We ran r²SCAN on Ag2MgSiS4 (I-4, tetragonal) and found that its heat of formation is -0.79 eV per atom.

We ran r²SCAN+rVV10 on CuSbS3 (Pnma, orthorhombic) and found that its net magnetic moment μ is 0.00 Bohr magnetons per atom.